Crystal	Case	Theory	Strongest attractive force pulling the hydrogen atom back towards the surface [eV/Å]	Vertical distance risen by H at the point of strongest force [angstrom]	θ$_{exit}$ (from the surface normal, as the H comes clear) [degrees]	Surface-parallel component of the H kinetic energy at escape [eV]	Instantaneous kinetic energy of the substrate atoms as the H breaks clear [eV]	Greatest atomic displacement in the substrate at the instant the recoiling H escapes [angstrom]
α-cristobalite SiO2(101) with 4.9 Si-CH3 per nm²	recoil ejection of H from the surface, T = 0 K, cell area A = 1.63 nm², E$_{recoil}$ = 5.198 eV, outward and ⊥ surface, outermost H bound to 1 surface C, single trajectory	r²SCAN molecular dynamics	4.26	0.62	57	0.15	0.13	1.13
initially clean asymmetric-dimer Si(100)-p(2×2) with HF added to a coverage of 5.1 × 10¹⁴ cm⁻²	recoil ejection of H from the surface, T = 0 K, cell area A = 1.18 nm², E$_{recoil}$ = 3.707 eV, outward and ⊥ surface, outermost H bound to 1 surface Si, single trajectory	r²SCAN molecular dynamics	3.01	0.53	27	0.04	0.03	0.08
β-Si$_{3}$N$_{4}$(10-10) surface with 4.5 NH$_{2}$/nm² and 4.5 NH/nm²	recoil ejection of H from the surface, T = 0 K, cell area A = 1.32 nm², E$_{recoil}$ = 5.526 eV, outward and ⊥ surface, outermost H bound to 1 surface N, single trajectory	r²SCAN molecular dynamics	4.99	0.71	45	0.25	0.18	0.27